Calculated properties

| Crystal | Symmetry | Method | Remark | Result |
|---|---|---|---|---|
| fcc Ta | - | PBE | doubtful: the cell is unstable against strain in DFT | elastic constant C11 115.6 GPa; elastic constant C12 226.5 GPa; elastic constant C44 64.55 GPa |
| Sb2O3 | P-3m1 | PBE | doubtful: the cell is unstable against strain in DFT | elastic constant C11 145.6 GPa; elastic constant C12 138.6 GPa; elastic constant C13 91.78 GPa; elastic constant C33 134.2 GPa; elastic constant C44 -110.0 GPa |